According to r2SCAN+rVV10 with HSE06 band edges, Ir₂P(110) [Fm-3m] on Bi₂Sn₂O₇(110) [Fd-3m] (remark: this method failed a lab check: a barrier's change between two metals on one substrate) has a barrier height Φ_Bn of 1.07 eV.
At the r2SCAN+rVV10 level, monolayer GaS on 1T-TaSe2 shows a vacuum level with the sheet relative to that without it of -0.086 eV.
At the r²SCAN level, Ca₂MgIr₃ (P6₃/mmc) shows a Curie temperature (Tc) of 37 K.
According to r2SCAN+rVV10 shifted to the HSE06 gap, OsOBr₂ (Immm) has a calculated onset–gap separation (E_onset − E_gap) of 0.10 eV.
At the r2SCAN+rVV10 level, the 197Au Mössbauer spectrum of TlAuUS₃ (Cmcm) shows a Mössbauer quadrupole splitting of gold of -3.99 mm/s, a principal EFG component V_zz at the Au site of -37.2 ×10²¹ V/m² and an asymmetry parameter η of the Au EFG tensor of 0.25.
According to r2SCAN with HSE06 band edges, a Nb-on-Ti substitution in Ba₂HfTiO₆ (P4mm) (at the allowed chemical potentials that minimize its formation energy) (remark: further charges may be stable) has a formation energy at the VBM for charge state +1 of -3.21 eV and a formation energy at the VBM for charge state 0 of 0.40 eV.
According to HSE06, KTlCu₂F₆ (Fm-3m) has a largest sphere-integrated Cu moment magnitude of 0.88 Bohr magnetons.
According to r2SCAN+rVV10, I4/mcm Mo5Si3(110) on P3221 SiO2(01-11) has an interface dipole of -0.19 eV.
According to r2SCAN+rVV10, Be(0001) bonded to MgO(001) has an interfacial separation of 2.99 Å.
At the r2SCAN with HSE06's shift level, amorphous gallium-selenium (28 at.% Ga and 72 at.% Se) shows a calculated Tauc gap energy E_T of 1.653 eV.
According to r2SCAN+rVV10, I4/mmm NbGa3(101) on I-42d SiO2(100) has an interface dipole of -0.34 eV.
According to r2SCAN+rVV10 with HSE06 band edges, MoO₃(100) [Pnma] on a Bi₂SiO₅(100) [Cmc2₁] substrate (remark: this method missed its lab check) has a CBM of MoO₃ relative to Bi₂SiO₅ of -2.18 eV.
At the r²SCAN level, LaPt3Ge (P4mm) shows a principal EFG component V_zz at the La site of 2.50 ×10²¹ V/m², a magnitude of C_Q(La) of 12.5 MHz and a highest pure quadrupole resonance frequency of lanthanum of 2.67 MHz.
According to r²SCAN, filled skutterudite BaFe₄As₁₂ has a principal EFG component V_zz at the Ba site of 0.62 ×10²¹ V/m², an asymmetry parameter η of the Ba EFG tensor of 0.09, a magnitude of C_Q(Ba) of 3.52 MHz, a highest pure quadrupole resonance frequency of barium of 1.76 MHz, a principal EFG component V_zz at the Fe site of 8.97 ×10²¹ V/m² and an asymmetry parameter η of the Fe EFG tensor of 0.58.
According to r²SCAN, Na₃In₃IrO₈ (R-3m) has an Ir spin moment magnitude (with SOC) of 0.03 Bohr magnetons and a net spin magnetic moment including spin–orbit interaction of 0.07 μB per formula unit.
According to r²SCAN, the 193Ir Mössbauer spectrum of LiIrSn₄ (I4/mcm) has a Mössbauer quadrupole splitting of iridium of 0.04 mm/s, a principal EFG component V_zz at the Ir site of 0.29 ×10²¹ V/m² and an asymmetry parameter η of the Ir EFG tensor of 0.00.